Computed values

Within DFT-LDA, neutral H$_\text{i}$ in AlAu$_{4}$ (I4/m) (25-atom cell) is found to have a density of states within about 0.4 eV of the Fermi energy of 0.265 states/eV per atom.
Within r²SCAN+SOC, Al$_\text{W}$ in WP$_{2}$ (tungsten diphosphide) (Cmc2$_{1}$) (1 in 12) is found to have a density of states within about 0.4 eV of the Fermi energy of 0.204 states/eV per atom.
Within WC, HfZr12Zn3 (P4/mmm) is found to have a density of states within about 0.4 eV of the Fermi energy of 1.070 states/eV per atom.
Within DFT (PBEsol), VSnS3Se (Ima2) is found to have a density of states within about 0.4 eV of the Fermi energy of 0.513 states/eV per atom, a DOS spin polarization near E$_{F}$ of 29.58 % and a maximum spin magnetic moment on a single atom of 0.769 Bohr magnetons.
Within DFT (r2SCAN), La$_{2}$AsSe (C2/c) is found to have a density of states within about 0.4 eV of the Fermi energy of 0.417 states/eV per atom.
Within optPBE-vdW, BiPdBaSb (P2$_{1}$/m) is found to have a density of states within about 0.4 eV of the Fermi energy of 0.415 states/eV per atom.
ordered Ba$_{0.5}$Ca$_{0.5}$N$_{2}$ (C2) was studied in DFT (r2SCAN), where its density of states within about 0.4 eV of the Fermi energy equals 0.470 states/eV per atom.
Bi$_\text{Se}$ (site 3 of 4) in Ti$_{5}$CsSe$_{8}$ (C2/m) (1 in 16) was studied in DFT (PBEsol), where its density of states within about 0.4 eV of the Fermi energy equals 0.663 states/eV per atom.
Ta2AgAl3 (P63/mmc) was studied in SOGGA, where its density of states within about 0.4 eV of the Fermi energy equals 0.314 states/eV per atom.
Within DFT (PBEsol), Zn$_\text{Mg}$ in CuAg$_{5}$Mg$_{2}$ (Pbam) (1 in 8) is found to have a density of states within about 0.4 eV of the Fermi energy of 0.288 states/eV per atom.
Ag substituting for Ni (site 3 of 4) in Co4Ni2Cu (P3m1) (25% Ag) was studied in DFT (r2SCAN), where its density of states within about 0.4 eV of the Fermi energy equals 0.797 states/eV per atom, its DOS spin polarization near E$_{F}$ equals -66.00 %, its total spin magnetic moment of the cell equals 16.05 Bohr magnetons and its maximum spin magnetic moment on a single atom equals 1.944 Bohr magnetons.
SnInSr$_{2}$ (Fm$\bar{3}$m) was studied in N12, where its density of states within about 0.4 eV of the Fermi energy equals 0.595 states/eV per atom.
Zn$_{3}$PdY$_{3}$Si$_{2}$ (P31m) was studied in MS-PBEl, where its density of states within about 0.4 eV of the Fermi energy equals 0.402 states/eV per atom.
Neutral V$_\text{Na}$ (site 2 of 2) in AuNaGe (Imm2) (24-atom cell) was studied in HSE12, where its density of states within about 0.4 eV of the Fermi energy equals 0.270 states/eV per atom.
Ga$_\text{In}$ (3-fold site) in In$_{5}$Ba$_{3}$ (P6$_{3}$/mmc) (1 in 20) was studied in r²SCAN+SOC, where its density of states within about 0.4 eV of the Fermi energy equals 0.480 states/eV per atom.
Within r²SCAN+SOC, Sn$_{5}$Cu$_{10}$Te$_{13}$I$_{2}$ (P1) (far pair) (remark: doubtful: the average over energy may be far from the value at the Fermi level itself, and can even change the other way) is found to have a density of states within about 0.4 eV of the Fermi energy of 0.297 states/eV per atom.
Al$_{5}$Fe (Pmma) was studied in hybrid DFT (HSE06), where its density of states within about 0.4 eV of the Fermi energy equals 0.217 states/eV per atom.
SnNi$_{6}$Hf (P4/mmm) was studied in AM05 (remark: doubtful: the average over energy may be far from the value at the Fermi level itself, and can even change the other way), where its density of states within about 0.4 eV of the Fermi energy equals 0.561 states/eV per atom.
Within DFT (PBEsol), Ni$_{2}$Co$_{3}$Fe$_{5}$ (C2/m) is found to have a density of states within about 0.4 eV of the Fermi energy of 0.917 states/eV per atom, a DOS spin polarization near E$_{F}$ of -63.64 % and a maximum spin magnetic moment on a single atom of 2.701 Bohr magnetons.
Within DFT (r2SCAN), L12 Ni$_{3}$Pt (Pm$\bar{3}$m) is found to have a density of states within about 0.4 eV of the Fermi energy of 1.146 states/eV per atom, a DOS spin polarization near E$_{F}$ of -70.71 % and a maximum spin magnetic moment on a single atom of 0.839 Bohr magnetons.
As$_\text{Se}$ (next to 1 Nb and 2 Zr) in a sheet of NbZr$_{2}$Se$_{6}$ (1 in 18) was studied in MS0 (remark: doubtful), where its density of states within about 0.4 eV of the Fermi energy equals 0.332 states/eV per atom.
Mg$_\text{Cu}$ in Cu$_{2}$GeS$_{3}$ (copper germanium sulfide) (Imm2) (1 in 10) was studied in vdW-DF2, where its density of states within about 0.4 eV of the Fermi energy equals 0.147 states/eV per atom.
Within MS-B86bl, InSc$_{2}$Mg (P4/mmm) is found to have a density of states within about 0.4 eV of the Fermi energy of 0.818 states/eV per atom.
Within r²SCAN+rVV10, neutral Hf$_\text{Co}$ in HfCo$_{2}$CSi (Cmcm) (30-atom cell) is found to have a density of states within about 0.4 eV of the Fermi energy of 0.591 states/eV per atom.
Within HISS+SOC, Sb substituting for Sn in Ti2Sn (P63/mmc) (25% Sb) is found to have a density of states within about 0.4 eV of the Fermi energy of 0.456 states/eV per atom.
Zn$_{2}$Pt$_{7}$ (P$\bar{3}$1m) was studied in DFT-LDA, where its density of states within about 0.4 eV of the Fermi energy equals 0.727 states/eV per atom.
Within DFT (r2SCAN), neutral Rh$_\text{Ni}$ (site 3 of 3) in Ni$_{3}$RhFe$_{4}$ (Pmma) (32-atom cell) (remark: doubtful: the cells may differ in a second way, such as a distortion that only some of them made, so their differences needn't come from the stated change) is found to have a density of states within about 0.4 eV of the Fermi energy of 0.594 states/eV per atom, a DOS spin polarization near E$_{F}$ of -51.99 % and a total spin magnetic moment of the cell of 60.07 Bohr magnetons.
Neutral V$_\text{In}$ (next to 2 In and 10 Sn) in Sn$_{5}$In$_{3}$ (Pmmm) (32-atom cell) was studied in DFT-LDA, where its density of states within about 0.4 eV of the Fermi energy equals 0.501 states/eV per atom.
Within DFT (r2SCAN), a neutral I vacancy in PrBi2O4I (P4/mmm) (32-atom cell) is found to have a density of states within about 0.4 eV of the Fermi energy of 0.208 states/eV per atom, a DOS spin polarization near E$_{F}$ of 65.60 %, a total spin magnetic moment of the cell of 8.029 Bohr magnetons and a maximum spin magnetic moment on a single atom of 1.838 Bohr magnetons.
Within DFT (r2SCAN), neutral Vac$_\text{Au}$ in AuV (P4/nmm) (32-atom cell) is found to have a density of states within about 0.4 eV of the Fermi energy of 1.052 states/eV per atom.
AuRh$_{2}$Sc$_{5}$ (Fmmm) was studied in optB88-vdW, where its density of states within about 0.4 eV of the Fermi energy equals 0.976 states/eV per atom.
O$_\text{P}$ (next to 5 Nb and 1 Ta) in Nb$_{4}$Ta$_{2}$As$_{3}$P$_{3}$ (Cm) (1 in 9) was studied in r²SCAN+rVV10+SOC, where its density of states within about 0.4 eV of the Fermi energy equals 0.255 states/eV per atom.